DFT results

DD-PBE0 on HSE06 geometries predicts that the Ca-Ca pair (Ca_Ga–Ca_Ga) in wurtzite gallium mononitride (charge -1, spin 1/2, about Cs symmetry, nucleus: Ca with 4 N at 2.20 to 2.24 Å, part of the defect, 2.24 Å from the atom with the most spin) has a quadrupole coupling constant e²qQ/h of ⁴³Ca of -3.08 MHz and a local spin population from Voronoi analysis of 0.037 electrons.
DD-RSH-CAM predicts that O-site P (P_O) in ZrSiO4 (zirconium(IV) silicate) [I41/amd] has a nearest-neighbor P-O distance (charge state +1) of 1.71 angstrom, a P off-site displacement, q = +1 of 0.68 angstrom, a nearest-neighbor P-Si distance (charge state 0) of 2.07 angstrom, a P off-site displacement, q = 0 of 0.13 angstrom, a nearest-neighbor P-Si distance (charge state -1) of 2.01 angstrom and a P off-site displacement, q = -1 of 0.36 angstrom.
HSE06 on r²SCAN geometries predicts that substitutional Ir on the Si site at the 30° Shockley partial dislocation in Si (elemental silicon) [Fd-3m] (Burgers vector 1/6⟨112⟩, line along ⟨110⟩, glide plane (111), core structure: glide set, with its core atoms paired along the line, one defect per 15.4 Å of line) (remark: the same calculation in r2SCAN missed its lab check) has a segregation energy to the dislocation with E_F at VBM + 0.16 eV, sign chosen so that positive means attraction of 0.09 eV and a segregation energy to the dislocation with E_F at VBM + 1.11 eV, sign chosen so that positive means attraction of 1.01 eV.
r²SCAN gives an O atom (bonded to 1 Ga and 3 Zn; to 1 Ga and 2 Zn without the defect; 3.08 Å from the defect) at interstitial H (charge -1; as H on metal; nearest metals Zn at 1.5 Å, Zn at 2.0 Å, Zn at 2.7 Å, Zn at 2.8 Å and Zn at 3.0 Å) in amorphous gallium zinc oxide with an atomic Ga:Zn ratio of 1:5 (remark: such values missed their lab check; a learned potential made the glass; usually not the lowest form at this charge) an oxygen-17 quadrupolar coupling C_Q of 3.78 MHz and an electric field gradient asymmetry parameter of 0.24.
rev-vdW-DF2 gives Fe_4/1T-HfS2 (monolayer) (unreacted with the surface) (remark: the same calculation in r2SCAN+rVV10 missed its lab check) a relative energy of the upright or heaped isomer with respect to the flat-lying isomer of 1.10 eV.
HSE06 predicts that the H-Hf pair (H_i–Hf_Si) in α-quartz silicon(IV) oxide (in its lowest form at each charge) (remark: not checked against measurements) has a change in defect formation energy at -1.5% volumetric strain under hydrostatic deformation, charge state +1, Fermi level at the VBM of 60 meV, a change in defect formation energy at +1.5% volumetric strain under hydrostatic deformation, charge state +1, Fermi level at the VBM of -55 meV, an E_form(ε_biax = -2%) − E_form(ε_biax = 0), (001) plane, q = +1, E_F = E_V of 136 meV, an E_form(ε_biax = +2%) − E_form(ε_biax = 0), (001) plane, q = +1, E_F = E_V of -127 meV, a strain-induced shift in formation energy for the lowest-energy defect orientation, uniaxial stress along [100], -1% strain, q = +1, E_F = E_VBM of -15 meV and a strain-induced shift in formation energy for the lowest-energy defect orientation, uniaxial stress along [100], +1% strain, q = +1, E_F = E_VBM of -60 meV.
HISS gives the vacancy-O pair (Vac_N–O_N) in beta-trisilicon tetranitride (on the N site with 3 Si neighbours at a mean 1.73 Å and the N site with 3 Si neighbours at a mean 1.74 Å, net spin 0 μB at charge -2 and 1 μB at charge -3) a ΔQ (-2/-3) of 1.95 amu^½ Å and a largest atomic displacement between the -2 and -3 charge states of 0.19 angstrom.
RPBE//r²SCAN+rVV10 predicts that the etch step (*Si)3CH + I(g) → (*Si)3C• + HI(g) (I• taking H) on 4H-SiC(000-1), with one H on each top C atom (0.98 nm² cell) (remark: r2SCAN+rVV10 missed its lab check on barriers; no saddle was found; on the hexagonally stacked one of this polytype's two terraces; semilocal DFT tends to lower or remove radicals' barriers; the gas has taken charge in one state, which semilocal DFT tends to put too low) has an energy barrier from the adsorbed state of 1.43 eV.
r²SCAN+rVV10 predicts that a shorted capacitor of wurtzite AlN (0001) between Al(111) electrodes (8 cation planes thick, fcc Al strained to fit the film, abrupt single-domain model, polarized from bottom to top, with one N vacancy in the layer of cation plane 3 from the bottom, one per 58 Å², neutral cell) (remark: not checked against measurements; an electrode reconstructed) has a vacancy formation energy E_f (N2 reference at 0 K, no correction) of 5.80 eV, an electron donation from the defect to the bottom electrode (BE) atoms by Bader partitioning of 0.46 and a number of electrons donated by the defect to the top electrode's own atoms (Bader analysis) of -0.04.
harmonic transition-state theory on rev-vdW-DF2 predicts that AlH3(N(CH3)3)(a) → AlH3(a) + N(CH3)3(a) over Mo (110) at an Al precoverage of 14.3 per nm² (1.12 nm² cell) (remark: this method missed its lab check on clean surfaces' barriers; may be too fast, as any rise to the separated fragments isn't counted) has a log10 of the forward rate constant in s⁻¹ at 200 °C of 7.1, a log10 of the forward rate constant in s⁻¹ at 300 °C of 8.3, a log10 of the forward rate constant in s⁻¹ at 400 °C of 9.2 and a log10 of the reaction probability per gas-surface collision at 300 °C of 0.0.
TASK gives interstitial O atom in the vicinity of the a-Al2O3/a-In3GaZn2O8 interface (1.3 Å into the amorphous Al2O3 from interface 1, bonded to 2 O at charge +2, bonded to 3 Al at charge -2) (remark: one site in one model; shallow levels aren't counted; includes a wider rearrangement of the stack; the defect moves or rebonds away from this site; its depth differs with its charge) an equilibrium charge state for E_F = E_VBM of a-In3GaZn2O8 of 1 e and a defect charge state with the Fermi level at the conduction band edge of amorphous In3GaZn2O8 of -2 e.
LAK on r²SCAN geometries predicts that an O atom (bonded to 3 In and 1 Ga; 2.80 Å from the defect) at an O vacancy (charge 0; the missing O was bonded to 2 In and 1 Ga; nearest metals Ga at 1.7 Å, In at 1.9 Å, In at 2.4 Å, In at 3.0 Å and Ga at 3.1 Å) in amorphous In-Ga oxide (In:Ga = 2:1) (remark: such values missed their lab check; a learned potential made the glass) has an oxygen-17 quadrupolar coupling C_Q of 3.02 MHz.